Within r2SCAN+U+rVV10, MoN2F5 in Immm is found to have a mean combined spin moment of each Mo atom and the polarization it induces of 1 μB.
CrNiP2 in Pmc21 was studied in r2SCAN, where its C44 equals 130 GPa, its C55 equals 118 GPa and its C66 equals 109 GPa.
NaRhSeS in R3m was studied in HSE06, where its theoretical E_gap equals 1.76 eV.
LaAgAu in Pmma was studied in r2SCAN, where its ρ × λ (worst axis) equals 19.0 ×10⁻¹⁶ Ω m².
Within r2SCAN, Cu10Al3 in P63/m is found to have a cell volume per atom of 12.0 Å3/atom.
Cs6AuCl5 in C2/m was studied in r2SCAN+rVV10, where its average Bader volume of Cs equals 39.9 Å3, its average Bader volume of Au equals 49.4 Å3 and its average Bader volume of Cl equals 39.8 Å3.
K3AuGe4 in Pmmn was studied in r2SCAN, where its bulk modulus B equals 22 GPa.
Ba3MgMo2O9 in C2 was studied in r2SCAN+U, where its bulk modulus B equals 133 GPa.